Calculated properties

beta-Zn2V2O7 (space group C2/m) / LDA (remark: doubtful) / effective mass of electrons: 1.30 m₀